First-principles data

Q: What does r2SCAN meta-GGA give for Co4AuNa3O8 [Imm2, no. 44] (remark: doubtful: the cell and its end members may not have kept one structure)?
A: The mixing enthalpy with respect to P63/mmc AuCoO2 and P63/mmc NaCoO2 is 47.42 meV atom⁻¹.